{"compound": "titanium molybdenum silicide TiMoSi₄", "space_group": "#22", "method": "r2SCAN", "bulk modulus K [GPa]": 176}
{"compound": "Ag₂FeO₁₂P₃Zn₂", "space_group": "#15", "system": "temperature: 300", "method": "Boltzmann equation in r2SCAN+U", "remark": "without scattering by spins", "κl,avg at T = 300 K from r²SCAN+U [W/m-K]": 1.23, "minimum over directions of the lattice thermal conductivity κl at 300 K from Boltzmann transport using r2SCAN with a Hubbard U correction [W/m-K]": 0.85, "ratio of maximum to minimum directional lattice thermal conductivity at 300 K from the Boltzmann transport equation with r2SCAN+U": 1.72}